Calculated properties

1. AlVO3 (space group R3c), temperature: 600: Boltzmann equation in the hybrid HSE06 (remark: without scattering by spins) Tr(κph)/3 at 600 K at the HSE06 level 7.5 W/mK, lattice thermal conductivity along the least conductive direction at 600 K (BTE, HSE06) 7.40 W/mK, κL,max/κL,min at 600 K (HSE06, BTE) 1.02